Simulation summary

LaMnSbO₆ (P312, no. 149) by DFT (r2SCAN) -> density 5.75 g/cm³, energy above competing phases -39 meV/atom, cohesive energy 5.38 eV/atom
KPt₂ (Fd-3m, no. 227) by DFT (r2SCAN) -> density 12.26 g/cm³, energy above competing phases 46 meV/atom, cohesive energy 4.35 eV/atom, states at Fermi level 0.36 per eV per atom
Sr₄FeO₆ (R-3c, no. 167) by DFT (r2SCAN) -> density 5.22 g/cm³, cohesive energy 5.22 eV/atom
Sc₃SnSb₂ (Cmcm, no. 63) by DFT (r2SCAN) -> density 5.51 g/cm³, energy above competing phases 18 meV/atom, cohesive energy 4.37 eV/atom, states at Fermi level 0.31 per eV per atom
Nd2MnPtO6 (P21/c) by r²SCAN+U -> density 8.35 g/cm³
Cu₃GeS₄ (I-42m, no. 121) by DFT (r2SCAN) -> density 4.53 g/cm³, energy above competing phases -17 meV/atom, cohesive energy 3.85 eV/atom, states at Fermi level 0.59 per eV per atom
Na₂AuZn (C2/m, no. 12) by DFT (r2SCAN) -> density 5.68 g/cm³, energy above competing phases 29 meV/atom, cohesive energy 1.99 eV/atom, states at Fermi level 0.32 per eV per atom
Sr4RuO6 (R-3c) by DFT (r2SCAN) -> density 5.59 g/cm³, energy above competing phases -2 meV/atom, cohesive energy 5.35 eV/atom